Computed values

SrGa2Se4 (space group Cccm, no. 66), +2.4% biaxial strain in the (010) plane, other dimensions held by PBEsol+D3 → calculated band gap 1.84 eV